{"compound": "amorphous mixed oxide of indium, gallium and zinc in the atomic proportions 2:1:3", "system": "O atom (neighbours Zn at 1.94 Å (which has 4 O), Zn at 2.00 Å (4 O), In at 2.11 Å (5 O), In at 2.44 Å (4 O); 3.03 Å from the defect) at an O vacancy with one H 3.0 Å away (charge 0; as H on metal; the missing O was bonded to 2 In and 2 Zn; the metals nearest to the vacant site are In at 1.8 Å, Zn at 2.1 Å, Zn at 2.1 Å, Zn at 2.5 Å and Zn at 3.4 Å)", "method": "LAK on r²SCAN geometries", "remark": "a learned potential made the glass; the structure isn't a minimum in HSE06; this form is never the stable one in HSE06", "s-like net spin within the atom's PAW radius [electrons]": 0.005, "atomic p spin population (PAW sphere) [electrons]": 0.057}
{"compound": "the reaction CH2CH2N(CH2)CH2* → CH2CH2NCH2* + CH2* on Al-terminated Ni2Al3(10-11)", "method": "harmonic transition-state theory on rev-vdW-DF2", "remark": "this method missed its lab check on barriers", "log10 of the forward rate coefficient in s⁻¹ at 200 °C": -1.4, "log10 of the forward rate coefficient in s⁻¹ at 300 °C": 1.3, "log10 of the forward rate coefficient in s⁻¹ at 400 °C": 3.2, "log10 of the reverse rate constant in s⁻¹ at 300 °C, per site at unit coverages": -4.9}
{"compound": "clean Ir(111) single-crystal surface", "system": "ordered monolayer of the sulfonic acid C18H38O3S (R-SO3H → RSO3* + ½ H2, R = octadecyl), 3.93 molecules per nm², 1 per cell", "method": "optB88-vdW on rev-vdW-DF2 geometries", "remark": "not checked against measurements; a thicker slab probably binds a little more strongly", "grafting energy per molecule from the vapour onto the ungrafted surface (favourable when negative) [eV]": -3.16}
{"compound": "amorphous InGaZnO4 (cooled at 3 K/ps)", "system": "O atom (bonded to 2 In and 1 Ga; 3.77 Å from the defect) at an O vacancy with one H 4.4 Å away (charge +1; as H on metal; the missing O was bonded to 2 Ga and 1 Zn; the metals nearest to the vacant site are Ga at 1.8 Å, Ga at 2.0 Å, Zn at 2.7 Å, Zn at 2.9 Å and Zn at 3.2 Å)", "method": "r2SCAN meta-GGA", "remark": "not checked against measurements; a learned potential made the glass; without the cell's charged background, about 0.2 eV higher per unit of positive charge; with the core hole its sign may differ", "O 1s binding energy shift in the initial-state approximation, relative to the O mean in the pristine film [eV]": -0.14, "initial-state chemical shift of the O 1s XPS binding energy from the same atom's defect-free value [eV]": 0.06}
{"compound": "Si₂Ta", "space_group": "P6₂22", "system": "vacancy-assisted iridium migration, on Ta's site, paired with a vacancy of Ta", "method": "r2SCAN meta-GGA", "net atomic charge of Ir from Bader analysis, lowest-energy state [e]": -1.27, "magnetic moment of the iridium atom in the minimum-energy configuration [μB]": 0, "ground-state relaxation volume [Å3]": -8.9, "shortest Ir-Si distance in the lowest-energy state [angstrom]": 2.53, "shortest Ir-Ta distance in the lowest-energy state [angstrom]": 3.19}
{"compound": "the aqueous oxidation of the Si-H bond of SiH2(GeH3)-H (a cluster model of SiGe) by H2O2 with HF", "system": "3 further explicit waters, etchant at 1 mol/L, its parts already together, multistep oxidation", "method": "r²SCAN-D4/SMD//B3LYP-D4", "remark": "this method missed its lab check; the change with temperature is unreliable", "log10 of the per-bond transition state theory rate in s⁻¹ at 80 °C with 1 M preformed etchant complex": -3.3}
{"compound": "O vacancy near the Al₂O₃/As-terminated GaAs(001) interface", "system": "2.5 Å into the amorphous Al2O3 from interface 1, the upper As-terminated (001) face of GaAs against Al2O3, total charge +1, reaction: H in the O vacancy → the vacancy + H on a nearby anion", "method": "r2SCAN meta-GGA", "remark": "one path at one site in one model; the products have a lower arrangement; only H's modes are counted; not checked against measurements", "zero-point energy correction to the forward activation energy, with hydrogen [eV]": -0.054, "zero-point energy correction to the forward activation energy, with deuterium [eV]": -0.038, "zero-point contribution to the barrier of the back reaction with hydrogen [eV]": -0.134, "ΔE_ZPE,rev (D) [eV]": -0.095, "zero-point energy of the products minus that of the reactants, with hydrogen [eV]": 0.080, "ΔE_ZPE (reaction, D) [eV]": 0.056}
{"compound": "OH-terminated bixbyite In₂O₃(111) with a bridging OH density of 3.4 nm⁻²", "system": "Si atom (in Cl5Si2; bonded to 2 Cl and Si, and to 2 O of the surface) of the adsorbed product of the step O-H* + Si2Cl6 → O-Si(SiCl3)Cl2* + HCl (SiCl3 = trichlorosilyl), coverage 0.56 per nm²", "method": "r²SCAN on r²SCAN+rVV10 geometries", "remark": "the product may have lower forms", "initial-state Bader charge of Si (no core hole) [e]": 2.63, "Si Bader charge (core-hole state, incl. hole charge) [e]": 1.78, "number of electrons gained by the adsorbate on core-hole formation from Bader analysis, which overestimates the charge transfer": 0.41}
{"compound": "low-cristobalite SiO₂ (101) facet terminated by single silanols at 4.9/nm²", "system": "N atom (in C2H6GaN; bonded to 2 C and Ga; accepting an H bond from O) of the adsorbed product of the step O-Ga(NMe2)2* + H → O-Ga(NMe2)* + HNMe2 (earlier: Ga(NMe2)3 monomer binds at O-H and loses NMe2 as HNMe2), coverage 0.61 per nm²", "method": "HSE06 ΔSCF on r²SCAN+rVV10 geometries", "remark": "its lab check passed, but had no case like this; the product may have lower forms", "N 1s binding energy (referenced to the vacuum level of the adsorbate-free surface, calibrated to one measured line) [eV]": 404.05}
{"compound": "interstitial hydrogen close to the interface of m-ZrO₂(001) with amorphous SiO₂", "system": "0.4 Å into the amorphous SiO2 from interface 1, bonded to 1 O at charge +1, bonded to 2 Zr at charge -1", "method": "HISS", "remark": "one site in one model; shallow levels aren't counted; its depth differs with its charge", "stable charge state (EF at VBM of monoclinic ZrO₂) [e]": 1, "lowest-energy charge state with EF at the CBM of monoclinic ZrO₂ [e]": -1}
{"compound": "α-Al₂O₃", "system": "magnesium atom occupying an aluminum lattice site adjacent to a hydrogen interstitial (Mg_Al–Hᵢ), net spin 2 μB at charge +2 and 1 μB at charge +1", "method": "HISS", "remark": "it has rearranged away from the named sites; one charge is never the lowest (negative U); such values missed their lab check", "reorganization energy in charge state +2, from the optimized geometry of charge state +1 [eV]": 1.57, "Huang–Rhys factor in charge state +2, starting from the geometry of charge state +1": 23, "effective phonon frequency ħΩ for charge state +2 in the +2/+1 configuration coordinate diagram [meV]": 60, "reorganization energy in charge state +1, from the optimized geometry of charge state +2 [eV]": 1.69, "Huang–Rhys factor in charge state +1, starting from the geometry of charge state +2": 24, "effective phonon frequency ħΩ for charge state +1 in the +2/+1 configuration coordinate diagram [meV]": 64}
{"compound": "zinc-blende AlSb", "system": "cobalt atom occupying an aluminum lattice site (Co_Al), charge -1, 3 unpaired electrons", "method": "r2SCAN meta-GGA", "nearest-neighbor Co–Sb distance (4 Sb atoms) [angstrom]": 2.59, "Co–Sb bond-stretching stiffness for each of the 4 Sb atoms closest to Co [eV/Å²]": 4.6}